DFT results

SiH3(NEt2) adsorbed on bare Si(100), with buckled dimers (p(2×2)) (intact molecule, surface coverage 0.85 nm^-2) was studied in HSE06-D3//r2SCAN+rVV10 (remark: the same calculation in r2SCAN+rVV10 missed its lab check; at best metastable, as a reacted form is lower in r2SCAN+rVV10), where its adsorption energy (negative if bound) equals -1.96 eV.
one Sr atom on free-standing monolayer 1H-WS2 with one W vacancy was studied in rev-vdW-DF2 on r2SCAN+rVV10 geometries (remark: not checked against measurements; leaving the opening costs more), where its barrier to pass through the sheet from where it lands equals 1.26 eV.